Task: estimate the r2SCAN-L result for Sr2Ni4Mg3Zn3 (Cmmm) (remark: doubtful: the cell and its end members may not have kept one structure).
Answer: energy of mixing from SrNi2Zn3 and SrNi2Mg3 in the P6/mmm structure 7.848 meV/atom

Task: estimate the PET-OMat-S (machine-learned potential) result for Sr2Ni4Mg5Zn (Cmmm) (remark: doubtful: the cell and its end members may not have kept one structure).
Answer: energy of mixing from SrNi2Zn3 and SrNi2Mg3 in the P6/mmm structure 0.326 meV/atom